Computed values

With RPBE, we obtain for grain-boundary diffusion of Ti along the (112̄4)[11̄00] symmetric tilt boundary of hcp Ru (remark: the same calculation in r2SCAN missed its lab check) a migration barrier of the pair of substitutional Ti and a vacancy on Ru sites (along [1-100]) of 2.10 eV, a migration barrier of the pair of substitutional Ti and a vacancy on Ru sites (along [22-4-3]) of 2.13 eV, a migration barrier of the Ti interstitial or interstitialcy (along [1-100]) of 1.71 eV and a migration barrier of the Ti interstitial or interstitialcy (along [22-4-3]) of 1.56 eV.